{"compound": "ordered Hf0.5Zr0.5(11-20) surface", "space_group": "P-6m2", "system": "7.9 Å slab", "method": "GGA-PBEsol", "surface energy γ [J m-2]": 1.9}
{"compound": "Ca2P", "space_group": "R-3m", "system": "(11-20) surface, 6.2 Å film", "method": "PET-MAD-S 1.6 (machine-learned potential)", "surface energy γ [J m-2]": 0.8}
{"compound": "3R-CuGaO2(11-20) surface", "system": "8.9 Å slab", "method": "GGA-PBEsol", "surface energy γ [J m-2]": 1.1}
{"compound": "NbMoN2(11-20) surface", "space_group": "P-6m2", "system": "8.8 Å slab", "method": "PW91", "remark": "doubtful: it includes the strain energy of another functional's geometry", "surface energy γ [J m-2]": 1.7}
{"compound": "SrFe2O3(100) surface", "space_group": "Cmmm", "system": "7.7 Å slab", "method": "revPBE", "remark": "doubtful: it includes the strain energy of another functional's geometry", "surface energy γ [J m-2]": 0.5}
{"compound": "NiCu4(100) surface", "space_group": "C2/m", "system": "10.7 Å slab", "method": "PW91", "remark": "doubtful: it includes the strain energy of another functional's geometry", "surface energy γ [J m-2]": 2.0}
{"compound": "Li2Sn5(100) surface", "space_group": "P4/mbm", "system": "5.1 Å slab", "method": "GGA-PBEsol", "surface energy γ [J m-2]": 0.5}
{"compound": "Be2Co4GaGe(11-20) surface", "space_group": "R-3m", "system": "5.8 Å slab", "method": "GGA-PBEsol", "surface energy γ [J m-2]": 2.4}
{"compound": "HfMoSi(010) surface", "space_group": "Pnma", "system": "3.5 Å slab", "method": "GGA-PBEsol", "surface energy γ [J m-2]": 2.7}
{"compound": "YAl3N4(100) surface", "space_group": "C2/m", "system": "19.8 Å slab", "method": "GGA-PBE", "surface energy γ [J m-2]": 1.9}
{"compound": "W(111) surface", "system": "7.4 Å slab", "method": "CHGNet 0.3.0 (machine-learned potential)", "surface energy γ [J m-2]": 3.0, "experiment": "W (Im-3m): mean surface energy 3 J/m²"}
{"compound": "B5N2P3(010) surface", "space_group": "Imm2", "system": "14.8 Å slab", "method": "r²SCAN", "remark": "doubtful: it includes the strain energy of another functional's geometry", "surface energy γ [J m-2]": 1.7}
{"compound": "In2GaP2Sb(11-20) surface", "space_group": "P3m1", "system": "4.3 Å slab", "method": "GGA-PBE", "surface energy γ [J m-2]": 0.3}
{"compound": "TiGeO4", "space_group": "Cmmm", "system": "(010) surface, 6.5 Å film", "method": "GGA-PBEsol", "remark": "doubtful: it includes the strain energy of another functional's geometry", "surface energy γ [J m-2]": 0.8}
{"compound": "RuCoAl2", "space_group": "P4/mmm", "system": "(110) surface, 8.2 Å film", "method": "SevenNet-0 (machine-learned potential)", "surface energy γ [J m-2]": 2.3}
{"compound": "Pd2SiGe", "space_group": "Pmc21", "system": "(010) surface, 18.5 Å film", "method": "GGA-PBEsol", "surface energy γ [J m-2]": 1.8}